Calculated properties

CuScHfSe4 [Imma], Mn on Hf's site, in the growth that favours it most by r²SCAN with HSE06 band edges => formation energy E_f of the defect with charge 0 for a Fermi level at the top of the valence band 0.45 eV, formation energy E_f of the defect with charge -1 for a Fermi level at the top of the valence band 0.77 eV, formation energy E_f of the defect with charge -2 for a Fermi level at the top of the valence band 1.26 eV
antiperovskite Ca3SnO [Pm-3m], Cl on O's site, in the growth that favours it most by r²SCAN with HSE06 band edges (remark: further charges may be stable) => formation energy E_f of the defect with charge +1 for a Fermi level at the top of the valence band 0.88 eV, formation energy E_f of the defect with charge 0 for a Fermi level at the top of the valence band 1.25 eV
Ca6SnO8 [Fm-3m], Al on Sn's site, in the growth that favours it most by r²SCAN with HSE06 band edges (remark: further charges may be stable) => formation energy E_f of the defect with charge 0 for a Fermi level at the top of the valence band 1.89 eV
K2Pb(SO4)2 [R-3m], Cl on O's site, site 6c at 0 0 0.33, in the growth that favours it most by r²SCAN with HSE06 band edges => formation energy E_f of the defect with charge 0 for a Fermi level at the top of the valence band 1.99 eV